DFT results

Compound, Symmetry, System, Method, Remark, Defect formation enthalpy ΔHf [eV]
SbBN2, P-3m1, "neutral Sb monovacancy, 32-atom cell, from the pure elements", rev-vdW-DF2, -, 1.4
LuNi2B2C, I4/mmm, "neutral C vacancy, 30-atom cell, from the pure elements", r²SCAN, doubtful: it includes the strain energy of another functional's geometry, 0.8
Hf8N5, P-4m2, "neutral N monovacancy (site 4 of 4), 26-atom cell, N-rich", r²SCAN, -, 3.5
ZrTa2C3, P-3m1, "neutral Zr monovacancy, 24-atom cell, from the pure elements", r²SCAN+SOC, doubtful: it includes the strain energy of another functional's geometry, 5.9
HfSi2N4, Pm, "neutral N vacancy (site 8 of 8), 28-atom cell, from the pure elements", GGA-PBE, doubtful: it includes the strain energy of another functional's geometry, 4.7
MoGeSi, Pmn2_1, "neutral Ge monovacancy (10-fold site), 24-atom cell, from the pure elements", GGA-PBE, -, 3.2
delta-Pd2Al3, P-3m1, "neutral B interstitial, 30-atom cell, Al-rich", PET-MAD-S 1.6 (machine-learned potential), -, 2.3
FeCo2Pt, Pmmm, "neutral Co on the Pt site, 32-atom cell, from the pure elements", PET-OMat-S (machine-learned potential), -, 0.4